Simulation summary

* SnSi$_3$ (No. 42): GFN1-xTB (tight binding) volume 25 Å³ per atom
* CoGe$_2$ (cobalt digermanide) (No. 64): RPBE volume 15 Å³ per atom
* beta-Ge3N4 (P63/m), +2% biaxial strain in the (0001) plane, other dimensions held: GGA-PBE calculated smallest direct gap 1.299 eV
* Zr$_2$CN (No. 123), +3% isotropic strain within the (100) plane: GGA-PBE lowest optical phonon at the zone centre (negative if imaginary) 190.4 cm⁻¹
* Cu2Zn (I4/mmm), on the lattice of Ag2Zn: GGA-PBEsol density of states within about 0.2 eV of the Fermi level 0.337 states/eV per atom, mean Fermi velocity 10.10 10⁵ m/s
* LiMnAs (No. 129): GGA-PBE volume 17 Å³ per atom
* Li$_2$AuP (No. 194), (0001) plane strained biaxially by +2.4%, remaining dimensions unchanged: GGA-PBE density of states within about 0.2 eV of the Fermi level 0.073 states/eV per atom
* Ga$_2$CS (No. 160): PET-OMat-S (machine-learned potential) energy of formation -0.1 eV per atom